Task: estimate the HSE06 on r2SCAN geometries result for Pd on Si's site at the perfect screw dislocation in Si (Fd-3m) (Burgers vector 1/2⟨110⟩, line along ⟨110⟩, core structure: glide set, reconstructed with a double period, one defect per 15.4 Å of line) (remark: the same calculation in r2SCAN missed its lab check).
Answer: binding energy to the dislocation in charge state 0 (positive = attractive) 1.88 eV

Task: estimate the DD-PBE0 on HSE06 geometries result for a cobalt substitutional on hafnium (Co(Hf)) in HZO (HfZrO₄) (Pc, monoclinic) (polar orthorhombic phase, Hf and Zr in alternate (001) planes, charge -3, spin 1, about C1 symmetry, nucleus: O with 1 Zr at 2.01 Å, 1 Hf at 2.04 Å and 1 Co at 2.07 Å, 2.07 Å from the atom with the most spin).
Answer: isotropic ¹⁷O hyperfine constant A_iso -11.5 MHz, anisotropic ¹⁷O hyperfine coupling constant b (A∥ = a + 2b) -1.56 MHz, electric quadrupole interaction constant eQV_zz/h of O-17 -1.69 MHz and integrated spin magnetization in the atom's Voronoi volume 0.011 electrons

Q: What does optB88-vdW//rev-vdW-DF2 give for CH* on Al-terminated NiAl(100) (remark: the same calculation in rev-vdW-DF2 missed its lab check)?
A: The formation energy with CH₄(g) and H₂(g) as reference states is 0.56 eV.

Q: What does transition-state theory on HSE06-D3(BJ)//r2SCAN+rVV10 with a CCSD(T) cluster correction give for the etch step (*C)3CF + F(g) → (*C)2CF2 + *C• (F• breaking the C-C back bond) on diamond(111) with every top-layer C capped by a single F (0.88 nm² surface cell) (remark: this method missed its lab check on barriers; semilocal DFT tends to lower or remove radicals' barriers)?
A: The log10 of the rate per empty site in s⁻¹ for gas-phase reactant at 1 Torr crossing the barrier at 25 °C is -102.7, the log10 of the rate per empty site in s⁻¹ for gas-phase reactant at 1 Torr crossing the barrier at 250 °C is -56.9 and the log10 of the rate per empty site in s⁻¹ for gas-phase reactant at 1 Torr crossing the barrier at 600 °C is -32.5.

Task: estimate the rev-vdW-DF2 result for the band of the antisymmetric Mo-N stretch of NH bonded to three Mo (the lower in wavenumber of 2 such; one mode per cell) at the reacting site after the step NH2* → NH* + H* (earlier: NH2 is adsorbed alone) on clean Mo(110) (cell area 1.1 nm²) (remark: not checked against measurements; the product may have lower forms).
Answer: IR intensity per cell with the field normal to the surface 0.0 km/mol

Task: estimate the PBEsol on HSE06 geometries result for the tin–yttrium complex (Sn(Hf)–Y(Hf)) in monoclinic hafnia (charge 0, spin 1/2, about C1 symmetry, nucleus: Hf with 7 O at 2.03 to 2.20 Å, 2.2 Å from the atom with the most spin).
Answer: integrated spin magnetization in the atom's Voronoi volume -0.005 electrons

Q: What does PBEsol ΔSCF on r2SCAN geometries give for an N atom (bonded to 5 Ti at 2.00 to 2.33 Å; 2.9 Å from the defect's centre; in the electrode's outer plane) at interstitial Cl (2.3 Å into the monoclinic ZrO2(010) from the electrode's outer plane) in a stack of monoclinic ZrO2(010) between TiN(001) electrodes with 5.5 more O per nm² (remark: atoms' shifts narrowly missed their lab check; one small model of the interface)?
A: The E_B(N 1s, with defect) − E_B(N 1s, same atom without defect) is -0.20 eV, the initial-state component of the N 1s CLS vs. the same atom in the defect-free cell is -0.19 eV and the final-state relaxation contribution to the N 1s BE shift vs. the same atom with no defect is -0.01 eV.

Task: estimate the r2SCAN+rVV10//rev-vdW-DF2 result for NO on CH₂CHCH₂/Ru(0001) at a precoverage of 2.9 CH₂CHCH₂/nm² (surface cell area 1.02 nm²) (remark: the same calculation in rev-vdW-DF2 missed its lab check on clean surfaces).
Answer: E_ad (negative = bound) -3.12 eV and shift in adsorption energy vs. the clean surface (positive if weaker) -0.22 eV